When Zn substituting for Ag in CrAg3Se4 [P-43m] (1 in 12) is calculated with DFT (PBEsol), the density of states within about 0.4 eV of the Fermi level is 0.392 states/eV per atom, the spin polarisation near the Fermi level is 62.91 %, the net spin moment of the cell is 5.066 μB and the largest spin moment on one atom is 1.739 μB.
We ran r2SCAN meta-GGA on a neutral H interstitial in CrCo3 [P63/mmc] (24-atom cell) (remark: doubtful) and found that its density of states within about 0.4 eV of the Fermi level is 0.768 states/eV per atom, its spin polarisation near the Fermi level is -61.34 %, its net spin moment of the cell is 7.275 μB and its largest spin moment on one atom is 2.926 μB.
We ran DFT (PBEsol) on the Cd_In defect in InAu2Bi [Pmmn, No. 59] (1 out of 8) and found that its density of states within about 0.4 eV of the Fermi level is 0.379 states/eV per atom.
We ran BEEF-vdW on Pt2NiCuAl6 [P3m1, No. 156] and found that its density of states within about 0.4 eV of the Fermi level is 0.212 states/eV per atom.